First-principles data

With r2SCAN+D3(BJ), we obtain for the (010) surface of GeSiO4 in Cmmm (15.3 Å film) a surface energy σ of 1.55 J/m^2.
Calculations on neutral V$_{Cd}$ (site 1 of 2) in ordered Cd$_{0.6}$Zn$_{0.4}$O in R$\bar{3}$m (supercell size: 30 atoms, reference: pure elements) with vdW-DF-cx (remark: doubtful: it includes the strain energy of another functional's geometry) yield a formation energy E$_f$ of 4.26 eV.